Simulation summary

Ag3Sc2AlO6 (space group C2/m)
functional: r²SCAN
ΔE_f: -2.40 eV per atom

tribarium tungstate (Ba3WO6) (space group P21/c)
functional: HSE
ΔE_f: -2.71 eV per atom

GaAl2P3 (space group C2221)
functional: DFT-LDA
remark: doubtful: it includes the strain energy of another functional's geometry
ΔE_f: -0.53 eV per atom

InAl4P4As (space group Imm2)
functional: HSE
ΔE_f: -0.63 eV per atom

SrMgAgZn (space group R3m)
functional: WC
remark: doubtful: it includes the strain energy of another functional's geometry
ΔE_f: -0.20 eV per atom

MgIn2Ru3Co6C3 (space group C2/m)
functional: r²SCAN
remark: doubtful: it includes the strain energy of another functional's geometry
ΔE_f: 0.02 eV per atom

Sc8CS4 (space group R-3m)
functional: GGA-PBEsol
ΔE_f: -1.39 eV per atom

Mn2VS4 (space group C2/m)
functional: GGA-PBEsol
ΔE_f: -0.80 eV per atom

Co3IrSb4P4 (space group P1)
functional: SCAN
remark: doubtful: it includes the strain energy of another functional's geometry
ΔE_f: -0.41 eV per atom

SrCo2Ga2 (space group I4/mmm)
functional: HSE
remark: doubtful: it includes the strain energy of another functional's geometry
ΔE_f: 0.03 eV per atom

lithium orthotantalate (Li3TaO4) (space group I-43m)
functional: GGA-PBEsol
ΔE_f: -2.55 eV per atom

TaW3GeSi7 (space group P4mm)
functional: HSE
ΔE_f: -0.32 eV per atom

Rb2NaAs (space group P63/mmc)
functional: HSE
ΔE_f: -0.37 eV per atom

TiBi2 (space group Fddd)
functional: r²SCAN
ΔE_f: -0.16 eV per atom

TaMo2Se6 (space group Cm)
functional: rVV10
ΔE_f: -0.64 eV per atom

V2PtSi2 (space group P4/mbm)
functional: r²SCAN
ΔE_f: -0.56 eV per atom

MgZn6O7 (space group R3m)
functional: r²SCAN+D3(BJ)-ATM
ΔE_f: -1.81 eV per atom

Sc2CuAg3Al6 (space group P-6m2)
functional: GGA-PBEsol
ΔE_f: -0.26 eV per atom

Ti12AlCd3P2 (space group P-6)
functional: r²SCAN
ΔE_f: -0.39 eV per atom

Ba2HfSe4 (space group P21/m)
functional: r²SCAN
ΔE_f: -2.01 eV per atom

Cs2H4AsPO8 (space group C2)
functional: GGA-PBEsol
ΔE_f: -1.71 eV per atom

NaTi2TaO6 (space group R-3)
functional: GGA-PBEsol
ΔE_f: -2.75 eV per atom

NiCu5 (space group P-3m1)
functional: WC
remark: doubtful: it includes the strain energy of another functional's geometry
ΔE_f: 0.01 eV per atom

CsLiAg2Br4 (space group I222)
functional: BLYP
ΔE_f: -1.32 eV per atom

WMoSSe3 (space group P21/m)
functional: DFT-LDA
remark: doubtful: it includes the strain energy of another functional's geometry
ΔE_f: -0.76 eV per atom

PdAuSnSb (space group P3m1)
functional: SevenNet-l3i5 (machine-learned potential)
ΔE_f: -0.31 eV per atom

TaBSe (space group R-3m)
functional: r²SCAN+D3(BJ)
ΔE_f: -0.89 eV per atom

Cu7Al3 (space group C2/m)
functional: GGA-PBEsol
ΔE_f: -0.20 eV per atom

In3GaBP2As3 (space group C2)
functional: SG4
remark: doubtful: it includes the strain energy of another functional's geometry
ΔE_f: -0.03 eV per atom

CdZn2O3 (space group I4/mmm)
functional: r²SCAN
ΔE_f: -1.37 eV per atom

SrLa2S2F4 (space group I4/mmm)
functional: SevenNet-l3i5 (machine-learned potential)
ΔE_f: -3.43 eV per atom

Hf3ZnO (space group Cmcm)
functional: vdW-DF-C09
remark: doubtful: it includes the strain energy of another functional's geometry
ΔE_f: -1.26 eV per atom